Computed values

compound & symmetry & case & theory & remark & lower end of the stable charge-state range [e] \\
\hline
YAG (yttrium aluminium garnet) & No. 230 & interstitial Mo & DD-RSH-CAM & a lower state may be missing; a further charge may be stable; this method missed its lab check & 0.00 \\
baddeleyite (zirconium(IV) oxide) & - & interstitial Au & HSE06 & a further charge may be stable; a lower state may be missing; the carriers may be the host's own; a charge may not be stable; this method missed its lab check & -1 \\
α-trisilicon tetranitride & No. 159 & interstitial Ar & DD-RSH-CAM & the carriers may be the host's own; a lower state may be missing; a charge may not be stable; this method missed its lab check & -2 \\
h-boron nitride & No. 194 & Ni substituting for B & r2SCAN+rVV10 with HSE06 band edges & a charge may not be stable; this method missed its lab check & -2 \\
o-hafnium(IV) oxide & No. 29 & Ru substituting for Hf & HSE06 & - & -4 \\
zinc-blende ZnSe & F-43m & interstitial Ti & HSE06 & a lower state may be missing; a further charge may be stable; this method missed its lab check & 0.00 \\
ordered In$_{0.125}$Al$_{0.875}$N & No. 8 & Bi substituting for Al, an ordered alloy, on the 2a site with 4 N neighbours at a mean 1.91 Å & DD-RSH-CAM & a charge may not be stable & -2 \\
4H-carborundum & - & Bi substituting for Si, on the 2b site with 4 C neighbours at a mean 1.89 Å & r2SCAN with HSE06 band edges & a further charge may be stable; this method missed its lab check & 0.00 \\
Si2ON2 & Cmc21 & Re on Si's site & r2SCAN with HSE06 band edges & a charge may not be stable; the carriers may be the host's own; a further charge may be stable & -4 \\
B-ditantalum pentoxide & - & interstitial F & DD-RSH-CAM & a lower state may be missing; this method missed its lab check & -1 \\
zinc-blende Ge$_{0.5}$Si$_{0.5}$ & No. 216 & Cd substituting for Si & r2SCAN with HSE06 band edges & a charge may not be stable; a further charge may be stable & -2 \\
ferroelectric lithium metatantalate & - & interstitial Ru & DD-RSH-CAM & a lower state may be missing; a further charge may be stable; this method missed its lab check & 0.00 \\
β-Ga2O3 & C2/m & interstitial Ag & DD-RSH-CAM & a lower state may be missing; a further charge may be stable; this method missed its lab check & 0.00 \\
zinc-blende CdS & F-43m & interstitial Si & DD-RSH-CAM & a lower state may be missing; a further charge may be stable; this method missed its lab check & 0.00 \\
2H-moly disulfide & No. 194 & Cl substituting for S & HSE06 & a charge may not be stable; this method missed its lab check & -1 \\
aluminium antimonide & No. 216 & interstitial Zn & DD-RSH-CAM & a lower state may be missing; this method missed its lab check & 0.00 \\
2H-tungsten(IV) selenide & No. 194 & interstitial As & DD-RSH-CAM & a lower state may be missing; this method missed its lab check & -1 \\
rutile magnesium difluoride & - & W substituting for Mg & DD-RSH-CAM & a further charge may be stable & -2 \\
HfZrO4 & P-1 & Ga on Zr's site, an ordered alloy & HSE06 & a charge may not be stable; the carriers may be the host's own; a further charge may be stable; not checked against measurements & -3 \\
2H-molybdenum(IV) telluride & - & In substituting for Mo & HSE06 & a charge may not be stable; not checked against measurements & -2 \\
wurtzite zinc monoxide & No. 186 & interstitial P & HSE06 & a lower state may be missing; this method missed its lab check & 0.00 \\
tetragonal perovskite barium metatitanate & - & Co substituting for Ti & r2SCAN with HSE06 band edges & the perfect host is probably unstable at 0 K; a charge may not be stable; this method missed its lab check & -3 \\
diamond cubic elemental silicon & No. 227 & Cd substitutional & HSE06 & a charge may not be stable & -2 \\
diamond-cubic germanium & No. 227 & interstitial Au & DD-RSH-CAM & a lower state may be missing; the guest may have taken a host atom's site; a charge may not be stable; this method missed its lab check & -1 \\
magnesium monoxide & No. 225 & interstitial Ni & HSE06 & a lower state may be missing; a further charge may be stable; this method missed its lab check & 0.00 \\
zinc-blende gallium monoarsenide & - & interstitial Al & r2SCAN with HSE06 band edges & a lower state may be missing & 0.00 \\